Computed values

(110) cubic HfPdAgIn surface (space group F-43m, #216), slab thickness = 4.7 Å / r²SCAN+rVV10 / electronic DOS in a window of about ±0.2 eV centered on the Fermi energy: 0.640 states/eV per atom
monoclinic Zr3NbBi (space group C2/m, #12) / r²SCAN+SOC / electronic DOS in a window of about ±0.2 eV centered on the Fermi energy: 0.798 states/eV per atom
(110) tetragonal Sc2NiGa surface (space group P4/mmm, #123), slab thickness = 6.8 Å / LDA (remark: doubtful) / electronic DOS in a window of about ±0.2 eV centered on the Fermi energy: 0.807 states/eV per atom
BaCa6 (space group R-3), (10-10) surface, 14.2 Å film / r²SCAN / electronic DOS in a window of about ±0.2 eV centered on the Fermi energy: 1.339 states/eV per atom